Calculated properties

PBEsol gives the band of the bend of CH bonded to two C (mixed with the C-C stretch of CH bonded to two C; the highest in wavenumber of 8 such; one mode per cell) at the reacting site after the step O-H* + SiPh(OMe)3 → O-SiPh(OMe)2* + MeOH on α-cristobalite SiO2(101) with 4.9 single silanols per nm² (1.6 nm² cell) (remark: not checked against measurements; another conformer than in r2SCAN+rVV10; the product may have lower forms) an infrared intensity (per cell, field normal to the surface) of 3.1 km/mol.